hafnium tin fluoride HfSn3F12 (space group P-1); r²SCAN; V/N 16.4 A^3/atom
MgInSbTe (space group P42/m); r²SCAN+rVV10; V/N 35.5 A^3/atom
BeGeP2 (space group I-42d); r²SCAN; V/N 17.5 A^3/atom
AgSbSe2 (space group R-3m); r²SCAN+rVV10; V/N 23.4 A^3/atom
GeHf2O8Ti (space group I-4); r²SCAN+rVV10; V/N 10.4 A^3/atom
yttrium bismuth magnesium oxide YBiMg6O9 (space group P21/m); r²SCAN+U; V/N 11.5 A^3/atom
ruthenium indium antimonide Ru3In2Sb5 (space group I4/mmm); r²SCAN+rVV10; V/N 20.6 A^3/atom
Se3Te6TlZn8 (space group P1), without spin polarization; r²SCAN+rVV10; V/N 27.2 A^3/atom
Zn2NiO4 (space group Cmmm); r²SCAN; V/N 10.0 A^3/atom
silver indium vanadium oxide AgInV2O7 (space group C2); HSE06; V/N 14.1 A^3/atom
GaMg2N4P (space group Pmn21); r²SCAN; V/N 11.0 A^3/atom
bismuth rhodium oxide BiRhO3 (space group Cmcm); HSE06; V/N 12.1 A^3/atom